We ran RPBE on tantalum at the Σ5 (210)[001] symmetric tilt grain boundary in bcc molybdenum (one solute atom per 0.89 nm²) (remark: the same calculation in r2SCAN missed its lab check) and found that its segregation energy at the most stable site, relative to a substitutional site in bulk Mo (negative = favorable segregation) is -0.13 eV.